When a surface Al atom (bonded to 3 O and H; 0.4 Å above the adsorbate-free surface's top heavy atom) beside intact adsorbed SiHCl3 on Al<sub>2</sub>O<sub>3</sub>(0001) (α phase, clean surface) (surface coverage 0.73 nm⁻²) is calculated with HSE06 ΔSCF on r2SCAN+rVV10 geometries (remark: its lab check passed, but had no case like this; its calibration, in a metal, may not carry over; at best metastable, as a reacted form is lower; a bond of the surface opens), the Al 2p3/2 core-level binding energy (CLBE, from the surface's pre-adsorption vacuum level, aligned to one measured peak) is 78.98 eV.